First-principles data

Q: What does r²SCAN give for Cu3Mg4Pd (P4/mmm, No. 123)?
A: The minimum magnesium–copper bond distance d_min is 2.71 angstrom and the minimum magnesium–palladium bond distance d_min is 2.72 angstrom.

Q: What does r²SCAN+rVV10 give for C24H19NO5S (P1, No. 1)?
A: The minimum carbon–hydrogen bond distance d_min is 1.08 angstrom, the minimum carbon–oxygen bond distance d_min is 1.22 angstrom, the minimum oxygen–nitrogen bond distance d_min is 1.23 angstrom, the minimum carbon–nitrogen bond distance d_min is 1.30 angstrom, the d_NN(C–C) is 1.35 angstrom and the minimum carbon–sulfur bond distance d_min is 1.70 angstrom.